RPBE run on Cd₂SeTe (P3m1), (112̄0) surface, t_film = 4.5 Å (remark: doubtful: it includes the strain energy of another functional's geometry) finished: surface energy = 0.08 J/m²
DFT (PBE) run on FeMn₂Sn (Ama2), (100) surface, t_film = 6.4 Å (remark: doubtful) finished: surface energy = 1.44 J/m²
revPBE+D3(BJ) run on InN, (101̄0) surface, t_film = 9.3 Å (remark: doubtful: it includes the strain energy of another functional's geometry) finished: surface energy = 1.59 J/m²
PBE+SOC run on GeTe (Pnma), (100) surface, 18.0 Å film (remark: doubtful: it includes the strain energy of another functional's geometry) finished: surface energy = 0.15 J/m²
DFT (PBEsol) run on hexagonal BaCl₂, (101̄0) surface, t_film = 6.9 Å finished: surface energy = 0.31 J/m²
SevenNet-0 (machine-learned potential) run on ZrTiO4 (Pmn21), (100) surface, 5.8 Å film finished: surface energy = 0.30 J/m²
DFT (PBEsol) run on Pt, (111) surface, t_film = 20.5 Å finished: surface energy = 1.88 J/m²; vs experiment: Pt (Fm-3m): mean surface energy = 2.28 J/m² (at the melting point)
PBE+D2 run on MoTi (Cmmm), (010) surface, t_film = 11.7 Å (remark: doubtful: it includes the strain energy of another functional's geometry) finished: surface energy = 2.74 J/m²
SevenNet-l3i5 (machine-learned potential) run on O₂Ti-II (Pbcn), (100) surface, t_film = 9.1 Å finished: surface energy = 1.09 J/m²; vs experiment: O2Ti (rutile, P42/mnm): mean surface energy = 2.2 J/m² (surface enthalpy)
DFT (PBE) run on SeSn₂Te (R3̄m), (112̄0) surface, t_film = 8.8 Å finished: surface energy = 0.19 J/m²
DFT (r2SCAN) run on khatyrkite (Al₂Cu), (101) surface, t_film = 7.5 Å finished: surface energy = 1.22 J/m²
SevenNet-l3i5 (machine-learned potential) run on MnS₂ (Pa3̄), (001) surface, t_film = 5.4 Å finished: surface energy = 0.57 J/m²
DFT (PBEsol) run on Sb₄Se₃Te₃ (C2/m), (010) surface, t_film = 8.3 Å finished: surface energy = 0.36 J/m²
MACE-MPA-0 (machine-learned potential) run on AuPd (Pm3̄m), (110) surface, t_film = 13.7 Å finished: surface energy = 1.08 J/m²
DFT-LDA run on Cu₂Y (Imma), (100) surface, t_film = 4.2 Å (remark: doubtful: it includes the strain energy of another functional's geometry) finished: surface energy = 1.68 J/m²
PET-MAD-S 1.6 (machine-learned potential) run on aragonite-type CO₃Pb, (001) surface, t_film = 12.8 Å finished: surface energy = 0.34 J/m²
WC run on ZrMoP2 (Imm2), (010) surface, 6.8 Å film finished: surface energy = 2.17 J/m²
DFT (PBEsol) run on TiSi (Fm-3m), (110) surface, 3.6 Å film (remark: doubtful: it includes the strain energy of another functional's geometry) finished: surface energy = 2.05 J/m²
PET-MAD-S 1.6 (machine-learned potential) run on Ag (C2/m), (100) surface, t_film = 5.9 Å finished: surface energy = 1.10 J/m²; vs experiment: Ag (Fm-3m): mean surface energy = 1.14 J/m² (crystal-vapor)
PBE+D3(BJ) run on CdHgS₂ (Pmn2₁), (100) surface, t_film = 12.7 Å (remark: doubtful: it includes the strain energy of another functional's geometry) finished: surface energy = 0.41 J/m²
PBE+D3(BJ) run on CdS₄Zn₃ (P3m1), (112̄0) surface, t_film = 5.9 Å (remark: doubtful: it includes the strain energy of another functional's geometry) finished: surface energy = 0.70 J/m²
DFT (r2SCAN) run on GeSiW (Cmmm), (010) surface, t_film = 4.0 Å (remark: doubtful: it includes the strain energy of another functional's geometry) finished: surface energy = 1.98 J/m²
DFT (r2SCAN) run on Sc2Ni2Sn (P4/mbm), (100) surface, 7.1 Å film (remark: doubtful: it includes the strain energy of another functional's geometry) finished: surface energy = 1.55 J/m²
MEAM (force field) run on Li2Mg (Cmcm), (100) surface, 12.2 Å film finished: surface energy = 0.50 J/m²
DFT (PBEsol) run on AlCoRh (P3m1), (112̄0) surface, t_film = 4.0 Å finished: surface energy = 2.22 J/m²
DFT (PBE) run on CInNZr (P4/mmm), (110) surface, t_film = 7.0 Å finished: surface energy = 0.90 J/m²
DFT (r2SCAN) run on AgGaNBr (R3m), (11-20) surface, 5.0 Å film finished: surface energy = 0.62 J/m²
DFT (PBE) run on CNZr₂ (C2/m), (010) surface, t_film = 8.2 Å finished: surface energy = 2.90 J/m²
EAM (force field) run on PtAu (P-6m2), (11-20) surface, 8.3 Å film finished: surface energy = 0.81 J/m²
PET-MAD-S 1.6 (machine-learned potential) run on Pb2PF (R-3m), (11-20) surface, 4.2 Å film finished: surface energy = 0.29 J/m²
DFT-LDA run on CHf (P6₃mc), (112̄0) surface, t_film = 9.5 Å (remark: doubtful: it includes the strain energy of another functional's geometry) finished: surface energy = 2.42 J/m²; vs experiment: CHf (phase not stated): mean surface energy = 1.825 J/m² (1773 K, multiphase equilibrium)
AM05 run on Al₄CuZn (I422), (100) surface, t_film = 9.3 Å finished: surface energy = 1.38 J/m²